formula	symmetry	functional	remark	formation energy ΔE$_{cp}$ relative to the most competing phases [meV/atom]
orthorhombic Ag$_4$Cd$_3$Sn	Pmma, no. 51	r2SCAN	with spin-orbit coupling	51